DFT results

Ta₂Bi₄O₁₁ (P1̄) by r²SCAN => modulus of rigidity (G) 48 GPa, modulus of elasticity in tension 122 GPa
GaZr₃N (Cmcm) by r²SCAN => modulus of rigidity (G) 97 GPa, modulus of elasticity in tension 241 GPa
Al₂Fe₂Sb₂O₉ (Pbam) by r2SCAN+U => modulus of rigidity (G) 63 GPa, modulus of elasticity in tension 157 GPa
RbCaAg2Te4 (I4mm) by r²SCAN => modulus of rigidity (G) 14 GPa, modulus of elasticity in tension 37 GPa
SnMgAg₂Te₄ (I4̄2m) by r2SCAN+rVV10 => modulus of rigidity (G) 12 GPa, modulus of elasticity in tension 33 GPa
As₁₆S₁₇ (P1) by r2SCAN+rVV10 => modulus of rigidity (G) 6 GPa, modulus of elasticity in tension 15 GPa
Ti₂Li₄O₅ (Cmmm) by r²SCAN => modulus of rigidity (G) 96 GPa, modulus of elasticity in tension 236 GPa
thallium antimonide (P6₃mc) by r²SCAN => modulus of rigidity (G) 17 GPa, modulus of elasticity in tension 43 GPa
TcRb₂Br₆ (Fm3̄m) by r2SCAN+rVV10 => modulus of rigidity (G) 9 GPa, modulus of elasticity in tension 24 GPa
GaFe₇ (I4/mmm) by r²SCAN => modulus of rigidity (G) 60 GPa, modulus of elasticity in tension 160 GPa
LiSb3O8 (P21/c) by r²SCAN => modulus of rigidity (G) 83 GPa, modulus of elasticity in tension 208 GPa
ZnInGaS4 (I-4) by r²SCAN => modulus of rigidity (G) 25 GPa, modulus of elasticity in tension 62 GPa
Ti₇MnSr₆Ba₂O₂₄ (Cmm2) by r2SCAN+U => modulus of rigidity (G) 113 GPa, modulus of elasticity in tension 276 GPa
Y₃As₂Se (Immm) by r²SCAN => modulus of rigidity (G) 56 GPa, modulus of elasticity in tension 138 GPa
Pt₆Fe₇ (R3̄m) by r²SCAN => modulus of rigidity (G) 61 GPa, modulus of elasticity in tension 167 GPa
Hf₄InN₃ (P6̄m2) by r²SCAN => modulus of rigidity (G) 131 GPa, modulus of elasticity in tension 321 GPa
PdAu (I41/amd) by r²SCAN => modulus of rigidity (G) 47 GPa, modulus of elasticity in tension 129 GPa
weberite strontium pyroantimonate by r²SCAN => modulus of rigidity (G) 89 GPa, modulus of elasticity in tension 222 GPa
Cu₃SI₂ (Imm2) by r²SCAN => modulus of rigidity (G) 18 GPa, modulus of elasticity in tension 48 GPa
MnBiCa₂O₆ (P2₁/c) by r²SCAN => modulus of rigidity (G) 73 GPa, modulus of elasticity in tension 188 GPa
ZnCr3(SO4)6 (R3) by r2SCAN+U => modulus of rigidity (G) 38 GPa, modulus of elasticity in tension 94 GPa
Co2CrGa (Fm-3m) by r²SCAN => modulus of rigidity (G) 94 GPa, modulus of elasticity in tension 246 GPa
CoTiZr (Pnma) by r²SCAN => modulus of rigidity (G) 39 GPa, modulus of elasticity in tension 107 GPa
TiMg₆O₈ (Fm3̄m) by r²SCAN => modulus of rigidity (G) 109 GPa, modulus of elasticity in tension 263 GPa
pentamagnesium digallide (Ibam) by DFT-LDA => modulus of rigidity (G) 27 GPa, modulus of elasticity in tension 69 GPa
Sc₄Se₃S₂ (C2/m) by r2SCAN+rVV10 => modulus of rigidity (G) 46 GPa, modulus of elasticity in tension 114 GPa
In₅Gd₃O₁₂ (Ia3̄d) by r²SCAN => modulus of rigidity (G) 57 GPa, modulus of elasticity in tension 150 GPa
Zr₂BiO₂ (I4/mmm) by r²SCAN => modulus of rigidity (G) 72 GPa, modulus of elasticity in tension 185 GPa
AlZn₂AgS₄ (I4̄2m) by r²SCAN => modulus of rigidity (G) 28 GPa, modulus of elasticity in tension 75 GPa
NdCoAl4 (Pmma) by r²SCAN => modulus of rigidity (G) 71 GPa, modulus of elasticity in tension 172 GPa
Ag₃Pm₅ (P4/mmm) by r²SCAN => modulus of rigidity (G) 26 GPa, modulus of elasticity in tension 66 GPa
Al₆Ir₅Fe (Cmmm) by r²SCAN => modulus of rigidity (G) 146 GPa, modulus of elasticity in tension 365 GPa